Calculated properties

1. SrInAlTe4 (space group P4/nbm): r²SCAN+D3(BJ)-ATM harmonic mean of the directional hole effective masses 0.592 m_0
2. CsCuC2 (space group P4/mmm, tetragonal): DFT-HSE06 (remark: doubtful) harmonic mean of the directional hole effective masses 0.982 m_0
3. ZnHfN2 (space group I4_1/amd, tetragonal): DFT-PBEsol harmonic mean of the directional hole effective masses 0.559 m_0, VRH shear modulus G 99.83 GPa, isotropic Young's modulus in the Voigt–Reuss–Hill (VRH) scheme 255.8 GPa, relative energy E_rel (reference: P3m1 structure) 60.45 meV per atom, ν_VRH 0.281
4. Ag2ZnSiS2Se2 (space group C2): DFT-r2SCAN harmonic mean of the directional hole effective masses 1.028 m_0
5. BeCd3STe3 (space group R3m, rhombohedral): TM harmonic mean of the directional hole effective masses 0.255 m_0
6. In4Al2PAs5 (space group P3m1): WC harmonic mean of the directional hole effective masses 0.086 m_0
7. CsPN2 (space group Fd-3m, cubic): TASK (remark: doubtful) harmonic mean of the directional hole effective masses 0.683 m_0
8. Sr2GaBiO6 (space group C2/m, monoclinic): AM05 (remark: doubtful) harmonic mean of the directional hole effective masses 1.672 m_0
9. LiSiNO (space group R3m): DFT-r2SCAN (remark: doubtful) harmonic mean of the directional hole effective masses 1.843 m_0
10. Ag4TiS4 (space group I-42m, tetragonal): DFT-PBEsol (remark: doubtful) harmonic mean of the directional hole effective masses 1.193 m_0, shear sound speed (polycrystalline) 1.655 km/s, ΘD (elastic) 201.8 K
11. K3La3S3TeSe2 (space group Cm): DFT-PBEsol harmonic mean of the directional hole effective masses 0.729 m_0, VRH shear modulus G 20.71 GPa, isotropic Young's modulus in the Voigt–Reuss–Hill (VRH) scheme 51.95 GPa, highest Γ-point phonon frequency of the simulation cell 221.8 cm-1, mixing enthalpy with respect to R3m KLaSSe and R3m KLaSTe 4.161 meV per atom, ν_VRH 0.254
12. Cs2Ag3H5 (space group C2/m, monoclinic): DFT-PBEsol harmonic mean of the directional hole effective masses 0.916 m_0